DFT results

Calculations on an O vacancy near the interface of m-HfO2(001) on a-SiO2 (in monoclinic HfO2, 0.7 Å from interface 1, at a 2-Hf coordinated site) with HSE06 (remark: one site in one model; this method missed its lab check) yield a vertical +2→+1 transition level above the VBM of monoclinic HfO2 of 5.27 eV, a lattice relaxation energy following the vertical +2 → +1 transition of 1.36 eV, a vertical +1→+2 transition level above the VBM of monoclinic HfO2 of 2.35 eV, a lattice relaxation energy following the vertical +1 → +2 transition of 1.57 eV and an offset ΔQ of the potential energy minima in the configuration coordinate diagram, +2/+1 of 5.8 amu^½ Å.